Calculated properties

compound, space group, system, functional, remark, result
manganese molybdenum oxide Mn3MoO6, R-3, -, optB88-vdW+U, -, electron effective mass m* 1.10 m0
vanadium sulfide V2S5, P2_1/m, -, rev-vdW-DF2, -, average volume per atom 19.9 Å3/atom
NdYIn2Al4, P4/mmm, -, LDA+U, -, net magnetization 0.10 Bohr magnetons per atom
CoAl2Ga2, C2/m, -, DFT (PBEsol), -, DOS within ~0.2 eV of EF 0.343 states/eV per atom
thorium tin sulfide ThSnS3, P2_1/m, -, DFT (r2SCAN), -, electron effective mass m* 0.88 m0
Mg2Zn3S3Te2, R3m, -, DFT (PBEsol), -, formation energy from the elements -0.84 eV/atom
chromium sulfide CrS, P6_3/mmc, -, LDA+SOC, not the ground state, computed band gap 0.00 eV
barium rhodium bismuth oxide BaRhBiO6, P312, -, MACE-MPA-0 (machine-learned potential), -, average volume per atom 17.1 Å3/atom
Ti3Sn intermetallic, Pm-3m, -, DFT-LDA, -, DOS within ~0.2 eV of EF 1.492 states/eV per atom; mean magnitude of the group velocity on the Fermi surface 2.082 10⁵ m/s; Hill shear modulus 28.62 GPa; E_VRH 80.06 GPa; stiffness matrix element C11 131.9 GPa; stiffness matrix element C12 131.2 GPa
Co4AsP3S4, Cm, -, GW (G0W0 from HSE06), doubtful, computed band gap 1.44 eV
C4H10N2O2, Pnma, -0.8% biaxial strain in the (100) plane, revPBE0, -, computed band gap 7.01 eV
Ti3Mo2C2N3, R3m, pressurized to 16 GPa, DFT (r2SCAN), -, average volume per atom 9.5 Å3/atom
Hf9Cd3CN2, P-3m1, -, SevenNet-0 (machine-learned potential), without LO-TO splitting, maximum zone-center phonon frequency (no LO-TO splitting) 569 cm⁻¹
PbSi6CGe6, R3m, -, MACE-MPA-0 (machine-learned potential), -, formation energy from the elements 0.27 eV/atom
9R-BaSiO3, -, "biaxial ε∥ = -1.5%, (0001) plane", DFT (PBEsol), -, computed band gap 4.01 eV
PtSn4 intermetallic, Ccce, "uniaxially strained by +1% along [100], zero transverse strain", DFT (PBEsol), -, DOS within ~0.2 eV of EF 0.314 states/eV per atom; strain energy 1.020 meV per atom; uniaxial normal stress (compression negative) 1.367 GPa